First-principles data

Calculations on the Sr-Ta pair (Sr_Hf–Ta_Hf) in monoclinic hafnium oxide (charge 0, spin 1/2, about C1 symmetry, nucleus: Hf with 7 O at 2.02 to 2.46 Å, 2.03 Å from the atom with the most spin) with DD-PBE0 on HSE06 geometries (remark: the isotropic part lacks core polarization) yield a ¹⁷⁷Hf isotropic hyperfine parameter a_iso of -23.0 MHz and a ¹⁷⁷Hf anisotropic hyperfine parameter b (A∥ = a + 2b) of -0.88 MHz. Calculations on an In atom (with a share of the trapped electrons; neighbours O at 2.12, 2.23, 2.25 and 2.28 Å; H at 2.03 Å; nearest metal Ga at 2.76 Å; 1.98 Å from the defect) at an O vacancy with one H 2.8 Å away (charge -1; as H on metal; the missing O was bonded to 3 In and 1 Ga; the metals nearest to the vacant site are Ga at 1.4 Å, In at 2.0 Å, In at 2.5 Å, In at 3.6 Å and Ga at 3.9 Å) in amorphous In-Ga-Zn-O (In:Ga:Zn = 3:1:1) with r2SCAN (remark: such values missed their lab check, which had only other elements; a learned potential made the glass; metals trap two of the electrons, and in HSE06 such forms are almost never as stable as charge +1) yield a ¹¹⁵In quadrupolar coupling constant C_Q of 215 MHz and an electric field gradient asymmetry parameter of 0.50. With r2SCAN, we obtain for an O atom (bonded to 1 In and 3 Ga; 3.33 Å from the defect) at interstitial H (charge +1; as a hydroxyl; nearest metals Zn at 2.4 Å, Ga at 2.6 Å, In at 2.7 Å, Ga at 2.9 Å and Ga at 3.3 Å) in amorphous In-Ga-Zn-O (In:Ga:Zn = 1:4:1) (remark: such values missed their lab check; a learned potential made the glass) a C_Q (e²qQ/h) of ¹⁷O of -1.91 MHz and an electric field gradient asymmetry parameter of 0.79. With r2SCAN+rVV10, we obtain for CuBiP₂S₆ monolayer, CuInP₂S₆ structure type (uniform polarization reversal at fixed lattice, starting with the dipole pointing up, s is the path length over all atoms) (remark: not checked against measurements) a change in electrostatic potential from the vacuum below to the vacuum above at s = 0.3 Å along the path of 0.27 V, a change in electrostatic potential from the vacuum below to the vacuum above at s = 0.69 Å along the path of 0.21 V, a change in electrostatic potential from the vacuum below to the vacuum above at s = 0.99 Å along the path of 0.14 V, a change in electrostatic potential from the vacuum below to the vacuum above at s = 1.39 Å along the path of 0.08 V, a change in electrostatic potential from the vacuum below to the vacuum above at s = 1.73 Å along the path of 0.04 V and a change in electrostatic potential from the vacuum below to the vacuum above at s = 2.01 Å along the path of 0.00 V. Calculations on the gas-phase dissociative ionization e⁻ + TiCp(OMe) → Ti(OMe)⁺ + Cp + 2 e⁻ with CCSD(T)//ωB97X-D3(BJ) (remark: not checked against measurements) yield a 0 K thermochemical threshold energy of 10.90 eV. With PBEsol on HSE06 geometries, we obtain for an O vacancy (charge 0; 1.9 Å into the amorphous Al2O3 from the interface; nearest its centre are Ga at 1.8 Å, Al at 2.0 Å and Al at 2.3 Å) in a stack of amorphous Al2O3 on amorphous InGa3Zn2O8 (remark: atoms' shifts narrowly missed their lab check; one small model of the interface) a defect-induced initial-state Al 2p CLS of a single atom at 2.8 Å from the centre of the defect of 0.29 eV, a defect-induced O 1s XPS binding energy shift in the initial-state approximation, averaged over 2 atoms located 2.8 Å from the center of the defect of 0.54 eV, a defect-induced O 1s XPS binding energy shift in the initial-state approximation, averaged over 2 atoms located 2.9 Å from the center of the defect of 0.42 eV, a defect-induced initial-state Al 2p CLS of a single atom at 3.0 Å from the centre of the defect of 0.21 eV, a defect-induced initial-state O 1s CLS of a single atom at 3.0 Å from the centre of the defect of 0.32 eV and a defect-induced initial-state O 1s CLS of a single atom at 3.1 Å from the centre of the defect of 0.07 eV. Calculations on vacancy-assisted Cr migration in zirconium diboride (ZrB₂) (P6/mmm, hexagonal) (substituting for Zr, as a complex with a vacant Zr site) with PBEsol on r2SCAN geometries (remark: not checked against measurements; activation energies built on it missed their lab check) yield a migration barrier within the (001) plane of 5.43 eV, an upper bound on the 3D migration barrier of 8.30 eV and a peak energy of the highest impurity–vacancy exchange step, measured from the most strongly bound impurity–vacancy pair of 3.90 eV. Calculations on an O vacancy with added H near the interface of amorphous HfO2 on amorphous InGaZnO4 (0.8 Å into the amorphous InGaZnO4 from interface 1) with HSE06 (remark: one site in one model; the passivant doesn't stay bonded at the defect; this method missed its lab check) yield an isotropic 69Ga hyperfine parameter at the most spin-polarized atom in charge state +2 of 1290.1 MHz.